compound & space group & system & functional & remark & result \\
\hline
Ga3AlAs2Sb2 & Pm & Zn substituting for Ga (site 3 of 3), 1 in 12 & r²SCAN+SOC & - & calculated electronic gap between occupied and empty levels 0.000 eV \\
tetragonal SrY2F8 & #123 & S at the F position (S_F), sublattice concentration 1/24 & DFT (LDA) & doubtful: it includes the strain energy of another functional's geometry & energy of substitution 6.13 eV \\